Simulation summary

gas-phase dissociation Rh(iPr-amd)(CO) → Rh(CO) + iPr-amd, iPr-amd: N,N'-diisopropylacetamidinato
functional: B2GP-PLYP-D3(BJ)//ωB97X-D3(BJ)
remark: not checked against measurements
BDE at 0 K: 3.51 eV

amorphous In-Ga-Zn oxide (In:Ga:Zn = 3:1:2), Zn atom (bonded to 4 O; 3.39 Å from the defect) at an O vacancy holding two H (charge +2; as one H on metal and a hydroxyl; the missing O was bonded to 2 In and 1 Ga; nearest metals In at 2.1 Å, In at 2.4 Å, Ga at 2.4 Å, Ga at 3.2 Å and Zn at 3.5 Å)
functional: r²SCAN
remark: not checked against measurements; a learned potential made the glass; without the cell's charged background, about 0.2 eV higher per unit of positive charge; with the core hole its sign may differ
Zn 1s BE shift (initial state only) vs. mean Zn BE of the defect-free film: -0.13 eV
initial-state ΔBE(Zn 1s) vs. the same atom without the defect: 0.21 eV

SiO₂/Si₃N₄ stack (structure 2), Si atom (bonded to 4 O at 1.61 to 1.64 Å; 0.3 Å into the amorphous Si3N4 from the interface) in a stack
functional: HSE06
remark: one small model of the interface
ground-state Si partial charge from intrinsic atomic orbitals: 1.81 e

carbon-doped oxide (SiCOH) with two CH3 for every three Si (amorphous Si₂₇C₁₈O₄₅H₅₄ model), one NH3 molecule, at one cell's lowest site, centred 2.44 Å from the nearest atom of the undisturbed glass, closest contact H to H 2.39 Å, at rest
functional: r2SCAN+rVV10
remark: the glass is a bond-switching model
largest harmonic wavenumber of the guest species with the host immobilized: 3560 1/cm
2nd highest harmonic frequency from the guest-only partial Hessian: 3550 1/cm
3rd highest harmonic normal-mode frequency of the gas species with the glass network fixed: 3440 1/cm
ω_harm of the guest (4th highest mode, fixed host): 1650 1/cm
ω_harm of the guest (5th highest mode, fixed host): 1640 1/cm
ω_harm of the guest (6th highest mode, fixed host): 1050 1/cm

amorphous In-Ga-Zn oxide (In:Ga:Zn = 2:1:2), O atom (neighbours Ga at 1.86 Å (which has 4 O), Zn at 1.95 Å (4 O), Zn at 2.07 Å (2 O), In at 2.43 Å (6 O); 3.3 Å from the defect) at an O vacancy holding one H (charge -1; as H on metal; the missing O was bonded to 2 In and 2 Zn; nearest metals In at 2.2 Å, In at 2.2 Å, Zn at 2.5 Å, Zn at 2.9 Å and Zn at 3.0 Å)
functional: LAK ΔSCF on r2SCAN geometries
remark: not checked against measurements; a learned potential made the glass; it may ionize in a larger cell; metals trap two of the electrons, and in HSE06 such forms are almost never as stable as charge +1; includes a lasting rearrangement of the glass; without the cell's charged background, about 0.2 eV higher per unit of positive charge
O 1s XPS binding energy shift vs. the mean over O atoms in the defect-free film: 0.52 eV

gas-phase dissociative ionization e⁻ + WPhF5 → WF5⁺ + Ph + 2 e⁻
functional: ωB97M-V//ωB97X-D3(BJ)
remark: not checked against measurements
E_th (thermochemical, 0 K): 11.56 eV

dissociation of adsorbed Al(C₂H₅)I into Al(C₂H₅)* and I* on Al-terminated θ-CuAl₂(001)
functional: r2SCAN+rVV10//rev-vdW-DF2
remark: the same calculation in rev-vdW-DF2 missed its lab check; the saddle has no imaginary mode on a rigid slab
energy barrier for the surface reaction from the adsorbed initial state: 0.43 eV

substitutional Ca on the Ga site at the 180° domain wall lying in the (213̄0) plane of wurtzite GaN, an IDB* with a kink every 2½ cells, whose step moves those kinks, charge -1, one defect per 87 Å² of wall
functional: r2SCAN+rVV10
remark: not checked against measurements; uncorrected for its images' field, which can attract the wall
defect–wall interaction energy, with attraction counted as positive: 0.205 eV
absolute value of the defect energy difference between the two domains: 0.000 eV

Br-terminated Ge(111), reaction H2(g) + Br* → H* + HBr(g) (exchange with a surface group; the two bonds swap partners) at a surface Ge atom, 1.25 nm² cell
functional: rev-vdW-DF2//r2SCAN+rVV10
remark: not checked against measurements
ΔE_rxn from the separated reactants to the separated products: 0.70 eV
pre-desorption reaction energy, from separated reactants to adsorbed products: 0.47 eV
ΔE_des of the gaseous product: 0.23 eV

LiSn [P2/m], r2SCAN structure, axes b < a < c
functional: LAK
ρ×λ figure of merit (constant mean free path, from the isotropic average of the conductivity tensor): 13.7 ×10⁻¹⁶ Ω m²

iodine substituted for one aluminum atom 5.5 Å beneath the aluminum-terminated (110) surface of gamma TiAl, indices of the four-atom cell
functional: rev-vdW-DF2
perpendicular height of iodine measured from the outermost atoms of the clean surface: -5.47 Å
distance of I from the ideal lattice position: 0.07 Å
nearest I–Ti separation: 2.86 Å
nearest I–Al separation: 2.88 Å
net Bader charge of I: -1.25 e
maximum displacement of the host atoms: 0.23 Å

hydroxylated α-cristobalite SiO₂(101) (single silanols, 4.9 OH/nm²), band of the torsion of OH bonded to Si (the higher in wavenumber of 2 such; one mode per cell) at the reacting site after the step O-H* + SiPh(OMe)3 → O-SiPh(OMe)2* + MeOH, 1.6 nm² cell
functional: r2SCAN+rVV10
remark: the product may have lower forms
portion of the band attributable to the stated motion: 56 %